First-principles data

1. Y8CTe3S3 in R-3m, phosphorus substitutional on sulfur (P_S), site fraction 1/6: DFT-LDA (remark: doubtful: it includes the strain energy of another functional's geometry) substitution energy E_sub 1.02 eV